| formula | symmetry | case | functional | remark | result |
|---|---|---|---|---|---|
| IGZO | P2/m | H<sub>i</sub> defect, Ga and Zn ordered in rows, charge +1, C1 but nearly Cs symmetry | HSE06 at r2SCAN's lattice | - | H-O bond distance at the defect site 0.966 Å; d(H···O) from the defect H to the closest acceptor it faces 2.105 Å |
| wz-AlN with a cation-site Gd concentration of 8.33% | - | stress-free, one quasi-random Al44Gd4N48 cell | r2SCAN+rVV10 | - | average AIM (Bader) charge of Al 2.49 e; average AIM (Bader) charge of Gd 1.87 e; average AIM (Bader) charge of N -2.44 e |
| perovskite CaTiO<sub>3</sub>:Y,Al (2 Y_Ca + 2 Al_Ti per 8 f.u.) | - | one quasi-random cell, stress-free, space group P1, pseudocubic axes a ≤ b ≤ c | GGA-PBEsol | the same calculation in r2SCAN+rVV10 missed its lab check; the perovskite cell's tilts and polarity may come from its cation order; the cell is polar, so this may be a frozen ferroelectric's response | soft phonon frequency for polarization along a 110 cm^-1; b-axis soft-mode frequency 182 cm^-1; ω<sub>soft</sub> (E ∥ c) 123 cm^-1; soft-mode dielectric strength normalised to the sum over all polar phonons (E ∥ a) 0.35; b-axis soft-mode contribution normalized to the b-axis ionic dielectric constant 0.27; soft-mode fraction of the ionic dielectric constant along c 0.23 |
| junction of (111)-oriented fcc aluminum with (110)-oriented C11b-phase WSi<sub>2</sub> | - | listed from the bottom up, matched at 7:3 surface cells, strained by up to 2.6%, each crystal's close-packed rows turned from the last one's by 19° | GGA-PBEsol | the same calculation in r2SCAN missed its lab check; an idealized interface | work of adhesion between lower Al and upper WSi<sub>2</sub> 2.66 J/m2 |
| methylated a-SiO<sub>2</sub> (SiOCH model) with 2.8 Si-CH<sub>3</sub> and 1.4 OH per nm² | - | reaction O-H* + Ru(EtCp)2 → O-Ru(EtCp)* + EtCpH (Ru(EtCp)2 = bis(ethylcyclopentadienyl)ruthenium) at a full inhibitor layer of pivalic acid (bound by tBuCOOH + OH* → C5H9O2* + H2O; 0.7 per nm²), 1.45 nm² cell, gas at 10 Pa | transition-state theory on r2SCAN+rVV10 | not checked against measurements; one patch of a glass that a learned potential made; the slab may have a lower form; with estimated vibrations | activation energy of the reaction from the adsorbed state, from the local Arrhenius slope at 250 °C 2.40 eV; log10 of the attempt frequency for reaction from the adsorbed state in s⁻¹ at 250 °C 13.2; log10 of the rate constant from the adsorbed state in s⁻¹ at 250 °C -10.0; log10(k<sub>rev</sub>/s⁻¹) at 250 °C 7.3; E<sub>A</sub> (Arrhenius) for volatile product desorption at 250 °C 1.30 eV; log10 of the prefactor of desorption of the gaseous product in s⁻¹ at 250 °C 19.2 |
| monoclinic ZrO2 | P21/c | F on O's site next to N on O's site, in its lowest form at each charge | r²SCAN | the pair may not be bound; not checked against measurements | relaxation volume ΔV<sub>rel</sub> of the +3 charge state, Fermi energy at the valence band edge 3.6 Å3; Ω<sub>rel</sub> for q = +3 with E<sub>F</sub> at the conduction-band minimum 3.9 Å3 |
| amorphous In-Ga-Zn oxide (In:Ga:Zn = 5:1:3) | - | O atom (neighbours In at 2.12 Å (which has 6 O), In at 2.12 Å (4 O), In at 2.14 Å (4 O), In at 2.23 Å (6 O); 2.61 Å from the defect) at an O vacancy (charge +1; the missing O was bonded to 4 In; nearest metals In at 2.0 Å, In at 2.3 Å, In at 2.4 Å, In at 2.6 Å and In at 3.7 Å) | HSE06 on r2SCAN geometries | a learned potential made the glass; it may ionize in a larger cell; this form is never the stable one in HSE06 | integrated s spin density within the atom's PAW sphere 0.008 electrons; p contribution to the atom's net spin in its projector augmented-wave (PAW) sphere 0.060 electrons |
| amorphous In-Ga-Zn oxide (In:Ga:Zn = 2:1:1) | - | O atom (bonded to 2 In and 1 Ga; 3.57 Å from the defect) at an O vacancy (charge +2; the missing O was bonded to 2 In and 1 Zn; nearest metals In at 2.5 Å, In at 2.5 Å, Zn at 2.6 Å, Ga at 2.7 Å and Ga at 3.4 Å) | r²SCAN | such values missed their lab check; a learned potential made the glass | ¹⁷O quadrupole coupling constant (C_Q) 4.00 MHz; EFG tensor asymmetry 0.18 |
| a vacancy of Pb paired with a vacancy of O at the head-to-tail 90° domain wall on (101) in tetragonal PbTiO3 | - | charge 0, defect at (0, 0, 0) and (-0.5, -0.5, 0) of the non-polar parent's cell, one defect per 89 Å² of wall | PBEsol on r2SCAN+rVV10 geometries | not checked against measurements | defect binding energy at the domain wall, where positive values favour binding 0.254 eV; absolute value of the defect energy difference between the two domains 0.400 eV |
| MnCl<sub>2</sub>(10-14) slab | - | reaction Mn* + 2 Cl* + pyridine(g) → Mn vacancy + MnCl2(py)(g) (py = pyridine) at a top Mn atom (originally bonded to 5 Cl), 1.58 nm² cell | HSE06-D3(BJ)//r2SCAN+rVV10 | not checked against measurements | net reaction energy per atom removed 1.74 eV |
| ruthenium aluminide | Pm-3m | surface step running in the [011] direction on the (100) facet with aluminum termination, unreconstructed, one layer high, from the vicinal (5 -1 1) surface with terraces 10.5 Å wide, third lowest-energy edge termination in PBEsol at midway chemical potentials, whose least coordinated atom is Al with 7 neighbours, with 1 fewer Al atom per period than the crystal and its terraces would have, mean over the Ru atoms with 13 neighbours within 3.09 Å | GGA-PBEsol | - | outward relaxation perpendicular to the vicinal surface relative to the bulk-terminated position 0.07 Å; mean signed deviation of bond lengths from their bulk values -0.4 %; centre of gravity of the occupied d states referenced to the Fermi energy -2.34 eV |
| 2H-phase MoTe<sub>2</sub> (P63/mmc) with 12.5% substitution of Nb for Mo (dopant density 1.6×10²¹ cm⁻³) | - | bulk layered crystal, periodic array of neutral dopants, at the undoped r2SCAN+rVV10 lattice, no spin-orbit coupling | TASK on r2SCAN+rVV10 geometries | the same calculation in HSE06 missed its lab check; the sampled k-points may miss some valleys | increase in the optical gap ΔE<sub>g</sub>,opt (undoped host, equal hole density in jellium) 0.212 eV; hole optical effective mass (undoped host, same hole concentration, jellium background) 1.29 m₀; unscreened plasma frequency ħω_p (undoped host, same hole density, compensating jellium) 1.32 eV |
| a-GaZnO (Ga:Zn = 1:5) | - | O atom (neighbours Zn at 1.95 Å (which has 4 O), Zn at 2.02 Å (3 O), Zn at 2.05 Å (4 O), Zn at 2.08 Å (4 O); 3.32 Å from the defect) at an O vacancy (charge +1; the missing O was bonded to 4 Zn; nearest metals Zn at 1.8 Å, Zn at 2.0 Å, Zn at 2.2 Å, Zn at 2.7 Å and Zn at 3.6 Å) | HSE06 on r2SCAN geometries | a learned potential made the glass; this form is never the stable one in HSE06 | integrated s spin density within the atom's PAW sphere 0.003 electrons; p contribution to the atom's net spin in its projector augmented-wave (PAW) sphere 0.029 electrons |
| a-MoO<sub>3</sub> with 4.1 OH/nm² (Mo native oxide model) | - | MoO2Cl2 adsorbed on a full inhibitor layer of aniline (bound by aniline + OH* → C6H6N* + H2O; 2.7 per nm²), less one molecule per cell,, 1.46 nm² cell | transition-state theory on rev-vdW-DF2//r2SCAN+rVV10 | not checked against measurements; a structure isn't fully relaxed; one patch of a glass that a learned potential made; with estimated vibrations | Arrhenius E<sub>a</sub> for molecular desorption at 400 °C 0.87 eV; log10 of the rate constant for non-dissociative desorption in s⁻¹ at 250 °C 8.9; log10 of the rate constant for non-dissociative desorption in s⁻¹ at 400 °C 10.8; log10 of the rate constant for non-dissociative desorption in s⁻¹ at 550 °C 11.9 |
| wurtzite Al0.75Sc0.25N with Hf on 6.25% of the cation sites and compensating vacancies on 2.08% of the cation sites | - | (0001) film at +1% biaxial strain, one quasi-random Al32Sc12Hf3N48 cell | r²SCAN | not checked against measurements | c-axis longitudinal speed of sound under open-circuit conditions 8.20 km/s |
| bixbyite indium sesquioxide | Ia-3 | Ga<sub>In</sub>–V<sub>O</sub> complex, charge +2, on the In site with 6 O at 2.13 to 2.23 Å | r²SCAN | such values missed their lab check, which had only other elements | initial-state In 3d core-level shift (CLS, binding-energy scale) from the perfect lattice for one atom in the shell 2.8 Å from the defect center, ranked 3rd of the shell's 3 site classes by decreasing value 1.00 eV; initial-state ΔE<sub>B</sub>(In 3d) w.r.t. perfect crystal (one atom at r = 2.8 Å from defect center, 2nd highest value of 3 site types at this r) 1.12 eV; initial-state In 3d core-level binding-energy shift relative to the perfect crystal (single atom 2.8 Å from the defect center, highest value among 3 inequivalent sites at that distance) 1.18 eV; defect-induced change in the 3d binding energy of one indium atom 4.3 Å from the center of the defect (initial-state model, relative to the perfect crystal) 0.49 eV |
| interstitial B at the C54-TiSi<sub>2</sub>(001)/Ti-terminated TiN(111) coincidence interface | - | one solute atom per 1.38 nm², matched at 7:19 surface cells, rotated by 4.2°, TiN strained by -3.1% and -3.6%, with a the shortest axis and c the longest | RPBE | not checked against measurements; an idealized interface, with no sites tried inside the TiN; the host has moments that may be an artifact; the interface was relaxed in a higher electronic state | interstitial segregation energy from bulk TiSi<sub>2</sub> at the lowest-energy segregation site (negative if exothermic) -1.14 eV |
| gas-phase electron-impact dissociative ionization e + CFI<sub>2</sub> → CI<sub>2</sub>⁺ + F + 2e | - | - | ωB97M-V//ωB97X-D3(BJ) | not checked against measurements | reaction threshold energy from thermochemistry at 0 K 12.56 eV |
| reaction ReF<sub>3</sub>(g) → ReF<sub>2</sub>(g) + F(g) | - | - | ωB97M-V//ωB97X-D3(BJ) | not checked against measurements | ΔE<sub>diss</sub>(0 K) 4.82 eV |
| organosilicate glass (SiCOH) with CH3/Si = 2/3 (Si<sub>27</sub>C<sub>18</sub>O<sub>45</sub>H<sub>54</sub> model) | - | reaction Si-CH3 + NH3 → Si-NH2 + CH4 of one molecule with one Si-CH3 bond, at one 1.83 Å bond picked for a low transition state, with the attacked Si bonded to 3 O and 1 C, and the leaving C to 3 H and 1 Si at angles of 110°, 110° and 112° to the bond | rev-vdW-DF2 on r2SCAN+rVV10 geometries | the same calculation in r2SCAN+rVV10 missed its lab check on reaction energies; the glass is a bond-switching model | energy of reaction (referenced to the free gas and pristine glass, with the byproduct desorbed to the gas phase, negative when favorable) -0.69 eV |
| gaseous Sb(SiH3) | - | name: (silyl)antimony | ωB97M-V without VV10//ωB97X-D3(BJ) | - | permanent dipole moment 0.10 D |
| amorphous Si3N4 with 4.3 NH2 and 4.3 NH per nm² | - | reaction C6H5S* + H2 → PhSH + H* at a full inhibitor layer of benzenethiol (bound by PhSH + NH2* → C6H5S* + NH3; 3.4 per nm²), 1.16 nm² cell, gas at 10 Pa | transition-state theory on ωB97M-V//r2SCAN+rVV10 | r2SCAN+rVV10 missed its lab check on layers' densities and losses; its edge-sharing tetrahedra may be unusually reactive; one patch of a glass that a learned potential made; the loss may only thin the layer; the slab has a lower form | log10 of the net rate per site in s⁻¹ at 150 °C, ignoring competing reactions -26.1; log10 of the net rate per site in s⁻¹ at 250 °C, ignoring competing reactions -20.6; log10 of the net rate per site in s⁻¹ at 350 °C, ignoring competing reactions -16.8; log10 of the net rate per site in s⁻¹ at 450 °C, ignoring competing reactions -14.1 |
| the gas-phase insertion SiH3CH3 + SiH2 → CH3SiH2SiH3 | - | - | PBE0-D3(BJ)//ωB97X-D3(BJ) | the same calculation in ωB97M-V missed its lab check on activation energies | enthalpy of the singlet transition state relative to the separated reactants at 298 K -80.6 kJ mol⁻¹ |
| monoclinic hafnium dioxide | P2<sub>1</sub>/c | Ir<sub>i</sub> defect, in its lowest form at each charge | HSE | not checked against measurements | relaxation volume ΔV<sub>rel</sub> of the -1 charge state, Fermi energy at the valence band edge 10.3 Å3; Ω<sub>rel</sub> for q = -1 with E<sub>F</sub> at the conduction-band minimum 10.2 Å3; sensitivity of the defect formation energy to biaxial tensile strain in the (001) plane, charge state -1, electron chemical potential at the VBM -243 meV/%; strain derivative of the defect formation energy under uniaxial tension along [100], charge state -1, Fermi level at the VBM -70 meV/% |